With LDA, we obtain for MnFeCo3Pd3 (space group Pmmm) (+3% shear strain between [100] and [001]) a net magnetic moment μ of 1.27 μ_B/atom.

Calculations on IrCo (space group R-3m, rhombohedral) with WC yield a net magnetic moment μ of 0.00 μ_B/atom.

Calculations on HfWV2O8 (space group P2) with rVV10 yield a net magnetic moment μ of 0.33 μ_B/atom.

Calculations on NiO (space group R-3m) (+1.5% biaxial strain in the (0001) plane) with AM05 yield a net magnetic moment μ of 0.00 μ_B/atom.

Calculations on bcc iron (space group Im-3m, cubic) with BLYP yield a net magnetic moment μ of 2.35 μ_B/atom. As measured, it has a saturation moment per atom of 2.22 μB (bulk).

With GGA-PBEsol, we obtain for CoAgIr (space group Imm2, orthorhombic) a net magnetic moment μ of 0.69 μ_B/atom.

With GGA-PBE, we obtain for Ruddlesden–Popper Sr3V2O7 (space group I4/mmm, tetragonal) a net magnetic moment μ of 0.14 μ_B/atom.

Calculations on SrCo2As2 (space group I4/mmm) (+2.25% shear strain between [001] and [110]) with GGA-PBEsol yield a net magnetic moment μ of 0.18 μ_B/atom.

With GGA-PBEsol, we obtain for KGdCo2O6 (space group P4/mmm, tetragonal) a net magnetic moment μ of 1.11 μ_B/atom.

With SCAN, we obtain for perovskite SrVO3 (biaxial ε∥ = -1.5%, (110) plane) (remark: doubtful) a net magnetic moment μ of 0.20 μ_B/atom.

With PBE+D3(BJ), we obtain for Nb2WReS8 (space group P3m1, trigonal) a net magnetic moment μ of 0.04 μ_B/atom.

Calculations on Ta2Cr3CN4 (space group P3m1, trigonal) with GGA-PBE yield a net magnetic moment μ of 0.07 μ_B/atom.

Calculations on Sr2CdReO6 (space group Fm-3m) with GGA-PBE yield a net magnetic moment μ of 0.10 μ_B/atom.

Calculations on La2FeAlO6 (space group P4/mmm, tetragonal) (at 5 gigapascals) with GGA-PBE yield a net magnetic moment μ of 0.25 μ_B/atom.

With GGA-PBEsol, we obtain for Fe9Pt2Pd (space group P4/mmm) a net magnetic moment μ of 2.13 μ_B/atom.

With GGA-PBE, we obtain for CrTa3N4 (space group R-3m, rhombohedral) (remark: doubtful) a net magnetic moment μ of 0.28 μ_B/atom.

With r²SCAN, we obtain for Rb2TlVF6 (space group P-1, triclinic) a net magnetic moment μ of 0.20 μ_B/atom.

Calculations on TiAl3N4 (space group Pm, monoclinic) with GGA-PBEsol yield a net magnetic moment μ of 0.12 μ_B/atom.

Calculations on HfV4S5Se5 (space group P3m1, trigonal) (at 1 gigapascals) with PBE+D3(BJ) (remark: doubtful) yield a net magnetic moment μ of 0.22 μ_B/atom.

With GGA-PBE, we obtain for a free-standing 2D crystal of CuZnPCl a net magnetic moment μ of 0.12 μ_B/atom.

With GGA-PBE, we obtain for CoCu (space group R-3m, rhombohedral) (uniaxial [11-20] strain of -0.75%) a net magnetic moment μ of 0.79 μ_B/atom.

Calculations on CdMn3Rh8O16 (space group P-4m2) with r²SCAN yield a net magnetic moment μ of 0.18 μ_B/atom.

Calculations on HfCo2Cu (space group P3m1) (on the lattice of TiCo2Cu) with GGA-PBE yield a net magnetic moment μ of 0.77 μ_B/atom.

With GGA-PBE, we obtain for a free-standing 2D crystal of VSnS4 (+1% in-plane uniaxial strain perpendicular to the shortest lattice vector) a net magnetic moment μ of 0.12 μ_B/atom.